Calculations on a sheet of Hf2ZrS2Se4 with HSE06@PBE yield an electron affinity χ of 4.60 eV.